Q: What does PBEsol give for tetragonal Si2C3 [I-4m2] (-2.4% [001] uniaxial strain)?
A: The lowest zone-centre optic mode frequency (negative when imaginary) is 226.7 cm⁻¹.

Task: estimate the PBEsol result for orthorhombic Al2KRbCl8 [Cmmm].
Answer: lowest zone-centre optic mode frequency (negative when imaginary) -58.21 cm⁻¹, ⟨ε∞⟩ 2.968 and long-wavelength refractive index n∞ averaged over polarisation directions 1.723